Calculated properties

[RPBE//rev-vdW-DF2] reaction cyclo[CH(CH(CH3)2)CH2CH2CH(CH3)CH2CH2]* → cyclo[C(CH(CH3)2)CH2CH2CH(CH3)CH2CH2]* + H* on Ru(10-11) (remark: a lower path, on which other bonds change too, may exist; the reactant is unbound in this method, so this means little): transition-state energy relative to the adsorbed reactant = 1.75 eV
[RPBE//rev-vdW-DF2] the reaction MoO2Cl2* → MoO2Cl* + Cl* on Mo(110) precovered with 10.7 NH per nm², 1.12 nm² cell (remark: the layer rearranges into a higher form than its reference, and a lower one may exist; only an estimate, as no saddle converged): transition-state energy relative to the adsorbed reactant = 0.68 eV, Ea,app (from the gas-phase reactant) = 0.24 eV, difference in gas-referenced transition-state energy between the covered and clean surfaces (covered − clean) = 2.64 eV